crystal	space group	case	theory	lattice thermal conductivity [W/(m K)]	isotopically pure lattice thermal conductivity [W/(m K)]	lattice thermal conductivity in 100 nm grains [W/(m K)]	lattice thermal diffusivity [mm²/s]	isochoric heat capacity [MJ/(m³ K)]	heat capacity weighted anharmonic linewidth percent of frequency
ZrSrTeO6	No. 149	at 300 K	DFT-r2SCAN	5.2	5.2	3.7	2.5	2.10	1.5